First-principles data

| Crystal | Space group | Functional | Volume [Å³ per atom] |
|---|---|---|---|
| ZrSi2O6 | C222 | rigid-ion Morse (force field) | 18 |